| crystal | case | functional | remark | barrier to hop into a neighbouring Hf vacancy [eV] |
|---|---|---|---|---|
| Sb_Hf in a-Hf41Si11N48 | mean over sites | PBEsol on r²SCAN geometries | not checked against measurements; a learned potential made the glass; sites were chosen for an easy hop of the host's atom | 0.97 |